crystal & symmetry & theory & density of states within about 0.2 eV of the Fermi level [states/eV per atom] & mean Fermi velocity [10⁵ m/s] \\
\hline
hexagonal zinc selenide & No. 194 & DFT-PBEsol & 0.157 & 3.526 \\